DFT results

* chalcopyrite-type ZnSiP2, Mn_{Si}, 1 in 10: PET-OMat-S (machine-learned potential) substitution energy 1.34 eV
* Ru-Cu-Al compound RuCu4Al10 [I4/mmm], Sn_{Al} (site 1 of 3), 1 in 20: HSE06 substitution energy 0.47 eV
* Li5HF4 [R-3m], Pd substituting for Li (site 2 of 3), 1 in 20: r2SCAN substitution energy 2.97 eV
* barium yttrium manganese sulfide BaYMnS4 [P2_1/m], K_{Ba}, 1 in 4: HSE06 (remark: doubtful: it includes the strain energy of another functional's geometry) substitution energy 3.34 eV
* TaNbCN [P3m1], O_{N} (site 3 of 3), 1 in 12: PBEsol substitution energy -0.99 eV
* calcium aluminum silicide CaAlSi [I4_1md], Ga_{Si}, 1 in 10: r2SCAN substitution energy 0.02 eV
* Sr2Ni2As2N [C2/m], Ge_{As}, 1 in 8: r2SCAN substitution energy 0.69 eV
* wolframite-type InTaO4, Cu_{Ta}, 1 in 4: HSE06 substitution energy 14.12 eV
* AgCNS [Pnnm], Hg_{Ag}, 1 in 8: LDA (remark: doubtful: it includes the strain energy of another functional's geometry) substitution energy 1.18 eV
* reidite (ZrSiO4) [I41/a], La substituting for Zr, 1 in 4: BLYP (remark: doubtful: it includes the strain energy of another functional's geometry) substitution energy 2.49 eV
* gallium aluminum arsenide Ga4Al3As7 [Imm2], S_{As} (site 4 of 7), 1 in 14: MACE-MPA-0 (machine-learned potential) substitution energy -0.11 eV
* AgSbS2 [P-1], Mn_{Ag} (2-fold site), 1 in 8: SevenNet-0+D3(BJ) (machine-learned potential) (remark: doubtful: it relaxed to a cell whose proportions differ from the given one's by over 8%) substitution energy -0.77 eV
* MgCu2SiS2Se2 [Fmm2], Sb_{Si}, 1 in 4: r2SCAN+SOC (remark: doubtful: it includes the strain energy of another functional's geometry) substitution energy 2.22 eV
* W [Im-3m], Zr substituting for W, 1 in 32: revTPSS (remark: doubtful: it includes the strain energy of another functional's geometry) substitution energy -0.08 eV
* Sc4C3 [I-43d], Ru substituting for Sc, 1 in 16: SevenNet-0 (machine-learned potential) substitution energy 0.28 eV
* W-Mo-Cr compound WMo2Cr [P4/mmm], Nb_{Mo}, 1 in 16: PBEsol substitution energy -0.23 eV
* indium gallium aluminum arsenide InGa4Al3As8 [Pm], Hg_{Al} (site 1 of 3), 1 in 6: r2SCAN substitution energy 2.14 eV
* titanium tantalum niobium carbide Ti2TaNbC4 [I4/mmm], Si_{C} (next to 2 Nb, 2 Ta and 2 Ti), 1 in 16: MS1 (remark: doubtful: it includes the strain energy of another functional's geometry) substitution energy 3.99 eV
* Rb4AuICl2 [P2/m], O_{Cl} (site 2 of 2), 1 in 8: r2SCAN substitution energy 3.18 eV
* Sc2RuCo [P4/mmm], Pd substituting for Co, 1 in 8: r2SCAN+rVV10 substitution energy -1.56 eV
* Ca-Zn-Ga compound CaZn2Ga3 [P6/mmm], Al_{Zn}, 1 in 12: PBEsol substitution energy 0.23 eV
* Mo-Al compound MoAl5 [P6_322], W_{Mo}, 1 in 6: PBEsol substitution energy 0.49 eV
* Mg4STe3 [Pmn21], Br substituting for S, 1 in 4: SevenNet-l3i5 (machine-learned potential) substitution energy 0.49 eV
* filled skutterudite LaRu4As12 [Im-3], Pb substituting for As, 1 in 24: r2SCAN substitution energy 1.70 eV